DFT results

Crystal & Case & Functional & Remark & Result \\
\hline
aqueous cleavage of the Si-O bond of Si-OH at a corner of the cage Si4O6, whose other corners bear H (a cluster model of SiO2) by F⁻ & 3 additional explicit water molecules, 1 M etchant, associative mechanism & ωB97M-V/SMD//B3LYP-D4 & this method missed its lab check & relative free energy ΔG of the adduct INT3 at 25 °C with the separated reactants as reference 10.7 kJ mol⁻¹; G$_{rel}$ of the 4th TS (Si–O bond-breaking step, 25 °C, separated reactants as reference) 17.4 kJ mol⁻¹ \\
HF$_2$⁻-induced splitting of SiH(GeH$_3$)(OH)-GeH$_3$ (SiGe model cluster) at its Si–Ge bond under aqueous conditions & 3 additional explicit water molecules, 1 M etchant, associative mechanism & ωB97M-V/SMD//B3LYP-D4 & this method missed its lab check & Gibbs energy at 25 °C of the third reaction intermediate (bond broken, new group bonded to the center) minus that of the separated reactants 31.5 kJ mol⁻¹; product-complex free energy at 25 °C, referenced to the free reactants -93.1 kJ mol⁻¹ \\
H$_3$PO$_4$-facilitated splitting of the Si–N linkage of Si(NHSiH$_3$)$_3$-NH$_2$ (a molecular model of silicon nitride) by water in aqueous media & 3 additional explicit water molecules, 1 M etchant, associative mechanism & r2SCAN-D4/SMD//B3LYP-D4 & this method missed its lab check & relative free energy ΔG of the adduct INT3 at 25 °C with the separated reactants as reference -4.8 kJ mol⁻¹; fourth transition-state free energy with respect to infinitely separated reactants (2 hydrogen transfers, 25 °C) -5.8 kJ mol⁻¹; ΔG of adduct intermediate IM4 with respect to the separate reactants at 25 °C -4.3 kJ mol⁻¹; ΔG of TS5 (Si–O cleavage) vs. separated reactants at 25 °C 23.5 kJ mol⁻¹; ΔG(INT5, adduct) at 25 °C relative to separated reactants -21.0 kJ mol⁻¹; relative free energy of TS6 (Si-N scission, 25 °C, isolated reactants = 0) -4.2 kJ mol⁻¹ \\
the aqueous cleavage of the Si-N bond of SiF3-N(SiH3)2 (a cluster model of silicon nitride) by H2PO4⁻ & 3 further explicit waters, etchant at 1 mol/L, associative path & ωB97M-V/SMD//B3LYP-D4 & this method missed its lab check & relative free energy ΔG of the adduct INT3 at 25 °C with the separated reactants as reference -4.8 kJ mol⁻¹; Gibbs free energy change at 25 °C from the separated reactants to transition state 4 (H-transfer step) 7.5 kJ mol⁻¹; ΔG of adduct intermediate IM4 with respect to the separate reactants at 25 °C -18.3 kJ mol⁻¹; ΔG(INT5, adduct) at 25 °C relative to separated reactants -26.1 kJ mol⁻¹; relative free energy of TS6 (Si-N scission, 25 °C, isolated reactants = 0) -18.7 kJ mol⁻¹; product-complex free energy at 25 °C, referenced to the free reactants -37.8 kJ mol⁻¹ \\
the aqueous cleavage of the Si-N bond of Si(CH3)(NH2)2-NHSiH3 (a cluster model of SiCN) by H3PO4 & 3 further explicit waters, etchant at 1 mol/L, associative path & ωB97M-V/C-PCM//B3LYP-D4 & this method missed its lab check & relative free energy ΔG of the adduct INT3 at 25 °C with the separated reactants as reference 6.2 kJ mol⁻¹; fourth transition-state free energy with respect to infinitely separated reactants (2 hydrogen transfers, 25 °C) 14.3 kJ mol⁻¹; ΔG of adduct intermediate IM4 with respect to the separate reactants at 25 °C -31.5 kJ mol⁻¹; ΔG of TS5 (Si–N cleavage) vs. separated reactants at 25 °C -15.9 kJ mol⁻¹; product-complex free energy at 25 °C, referenced to the free reactants -77.0 kJ mol⁻¹ \\
Si–O scission by 2 HF(aq) in the Si(OH)F$_2$-OSiH$_3$ cluster representing SiO$_2$ & associative reaction path, 1 M etchant as a preformed complex, 3 added explicit waters & r2SCAN-D4/SMD//B3LYP-D4 & this method missed its lab check; a structure keeps a stray imaginary mode & relative free energy ΔG of the adduct INT3 at 25 °C with the separated reactants as reference 6.8 kJ mol⁻¹ \\
the aqueous cleavage of the Si-N bond of Si(OH)-NH at a corner of the cage Si4(NH)6, whose other corners bear H (a cluster model of silicon nitride) by water (helped by H3PO4) & 3 further explicit waters, etchant at 1 mol/L, associative path & ωB97M-V/C-PCM//B3LYP-D4 & this method missed its lab check & relative free energy ΔG of the adduct INT3 at 25 °C with the separated reactants as reference -8.2 kJ mol⁻¹; fourth transition-state free energy with respect to infinitely separated reactants (2 hydrogen transfers, 25 °C) -2.2 kJ mol⁻¹; ΔG of adduct intermediate IM4 with respect to the separate reactants at 25 °C -24.9 kJ mol⁻¹; ΔG(INT5, adduct) at 25 °C relative to separated reactants -6.7 kJ mol⁻¹; product-complex free energy at 25 °C, referenced to the free reactants -98.4 kJ mol⁻¹ \\
H$_3$PO$_4$-facilitated splitting of the Si–N linkage of Si(NH$_2$)(OH)$_2$-NH$_2$ (a molecular model of silicon nitride) by water in aqueous media & 3 additional explicit water molecules, 1 M etchant, associative mechanism & PBE0-D3(BJ)/SMD//B3LYP-D4 & this method missed its lab check & relative free energy ΔG of the adduct INT3 at 25 °C with the separated reactants as reference -65.0 kJ mol⁻¹; G$_{rel}$ of the 4th TS (Si–N bond-breaking step, 25 °C, separated reactants as reference) -36.4 kJ mol⁻¹; product-complex free energy at 25 °C, referenced to the free reactants -78.9 kJ mol⁻¹ \\
Si–N bond cleavage in the silicon nitride cluster model Si(NHSiH$_3$)$_2$F-NHSiH$_3$ by HF with HCl in aqueous solution & associative reaction path, 1 M etchant as a preformed complex, 3 added explicit waters & PBE0-D3(BJ)/SMD//B3LYP-D4 & this method missed its lab check & relative free energy ΔG of the adduct INT3 at 25 °C with the separated reactants as reference -37.1 kJ mol⁻¹; ΔG of adduct intermediate IM4 with respect to the separate reactants at 25 °C -23.9 kJ mol⁻¹; Gibbs free energy of the fifth transition state (2 H transfers) relative to the separated reactants at 25 °C -9.3 kJ mol⁻¹; ΔG(INT5, adduct) at 25 °C relative to separated reactants -62.4 kJ mol⁻¹; relative free energy of TS6 (Si-N scission, 25 °C, isolated reactants = 0) -19.9 kJ mol⁻¹; product-complex free energy at 25 °C, referenced to the free reactants -68.3 kJ mol⁻¹ \\
Si–N bond cleavage by F⁻ in the silicon nitride cluster model Si(NHSiH$_3$)F$_2$-NHSiH$_3$ in aqueous solution & 3 additional explicit water molecules, 1 M etchant, associative mechanism & DLPNO-CCSD(T)/CBS//B3LYP-D4 plus ωB97M-V/SMD solvation & this method missed its lab check & relative free energy ΔG of the adduct INT3 at 25 °C with the separated reactants as reference 12.4 kJ mol⁻¹; G$_{rel}$ of the 4th TS (Si–N bond-breaking step, 25 °C, separated reactants as reference) 15.7 kJ mol⁻¹; product-complex free energy at 25 °C, referenced to the free reactants -29.6 kJ mol⁻¹ \\
HCl-induced splitting of the Si–N bond in a water-solvated silicon nitride cluster (SiF$_3$-N(SiH$_3$)$_2$) & associative reaction path, 1 M etchant as a preformed complex, 3 added explicit waters & LC-ωPBE-D3(BJ)/SMD//B3LYP-D4 & this method missed its lab check & relative free energy ΔG of the adduct INT3 at 25 °C with the separated reactants as reference 12.8 kJ mol⁻¹; Gibbs energy of the fourth transition state relative to the separated reactants (Si-Cl forms and H transfer, 25 °C) 47.9 kJ/mol; ΔG of adduct intermediate IM4 with respect to the separate reactants at 25 °C 28.3 kJ mol⁻¹; ΔG of TS5 (Si–N cleavage) vs. separated reactants at 25 °C 43.1 kJ mol⁻¹; product-complex free energy at 25 °C, referenced to the free reactants 3.7 kJ mol⁻¹ \\
the aqueous cleavage of the Si-Si bond of Si(NH2)3-SiH3 (a cluster model of silicon-rich nitride) by HF & 3 further explicit waters, etchant at 1 mol/L, associative path & LC-ωPBE-D3(BJ)/SMD//B3LYP-D4 & this method missed its lab check & relative free energy ΔG of the adduct INT3 at 25 °C with the separated reactants as reference -62.4 kJ mol⁻¹; TS4 Gibbs free energy w.r.t. reactants at infinite separation (Si–F bond making, 25 °C) -14.8 kJ mol⁻¹; ΔG of adduct intermediate IM4 with respect to the separate reactants at 25 °C -52.6 kJ mol⁻¹; Gibbs energy of the fifth transition state relative to the separated reactants (Si-Si breaks, 25 °C) -1.0 kJ/mol; Gibbs energy of the fifth intermediate relative to the separated reactants (with the bond broken and a new group on the center, 25 °C) -47.6 kJ/mol; Gibbs energy of the sixth transition state relative to the separated reactants (H transfer, 25 °C) -42.9 kJ/mol \\